Computed values

With rev-vdW-DF2//r²SCAN+rVV10, we obtain for a neutral S atom on Ge's site in bare Ge(111)-(2×2) surface with adatoms (1.66 nm² surface cell) (remark: r2SCAN+rVV10 missed its lab check) a segregation energy from the sixth atomic layer to the top atomic layer (a threefold site), negative if favourable of -1.73 eV and a subsurface segregation energy from layer 6 to layer 3, negative if favored of -1.10 eV.